[r²SCAN] GeO8SiSn2 [Pm, no. 6]: mean electron mass = 0.24 m_e